Within r2SCAN, Pd migration by the vacancy mechanism in Zr [P63/mmc] (on Zr's site, paired with a vacancy of Zr) is found to have a magnetic moment of Pd at the transition state of 0 μB, a V_rel (saddle point) of -17.6 Å³ and a nearest palladium-zirconium distance at the transition state of 2.63 Å.
Within RPBE//rev-vdW-DF2, the surface reaction RhF6(ads) + Al(ads) → RhF5(ads) + AlF(ads) on Rh(111) bearing 11.9 preadsorbed Al per nm² (surface cell area 1.01 nm²) (remark: it may split as it lands; the surface itself rearranges; the layer rearranges into a higher form than its reference, and a lower one may exist; the search may have missed a lower arrangement of the layer; the saddle is mainly another motion than the bond's breaking; further bonds break past the saddle) is found to have an activation energy relative to the separately adsorbed reactants of 0.31 eV.
An O atom (bonded to 2 Ga and 1 Zn; 3.54 Å from the defect) at interstitial H (charge -1; as a hydroxyl; nearest metals Ga at 2.4 Å, Zn at 2.5 Å, Ga at 2.8 Å, In at 2.8 Å and Zn at 3.0 Å) in amorphous InGaZnO_x (In/Ga/Zn molar ratio 1/4/1) was studied in LAK on r²SCAN geometries (remark: such values missed their lab check; a learned potential made the glass; metals trap two of the electrons, and in HSE06 such forms are almost never as stable as charge +1), where its NQCC C_Q for ¹⁷O equals 5.48 MHz.
Diffusion of interstitial Cl in tetragonal RuO2 [P4_2/mnm] (kick-out configuration with Cl in place of O at the energy minimum, transport along the fastest axis [001], 1 bar Cl2 atmosphere, hypothetical dilute solution with no compound forming) was studied in PBEsol + harmonic transition-state theory on rescaled r²SCAN geometries and vibrations (remark: not checked against measurements; run without spin, though r2SCAN would give the crystal moments; one saddle of the network is mostly a move of host atoms, with an assumed prefactor; an unconverged hop may be higher; reaching this path from the most stable site may cost more), where its log₁₀ of the permeability Φ (atoms m⁻¹ s⁻¹) at 100 °C equals -58.6, its log₁₀ of the permeability Φ (atoms m⁻¹ s⁻¹) at 400 °C equals -24.8 and its log₁₀ of the permeability Φ (atoms m⁻¹ s⁻¹) at 800 °C equals -9.0.